Computed values

At the ωB97X-D3(BJ) level, gaseous OsCl⁻ (quintet, anion of: osmium monochloride) shows a distance between Os and Cl of 2.378 Å.

According to ωB97X-D3(BJ), gaseous OsCl (name: osmium monochloride) has a distance between Os and Cl of 2.160 Å.